Calculations on zincblende BeTe with a search for surface states (r²SCAN+rVV10) yield a computed part of the gap that surface states fill of 0.35 eV, a computed reach of filled surface states into the gap of 0.00 eV and a computed reach of empty surface states into the gap of 0.35 eV.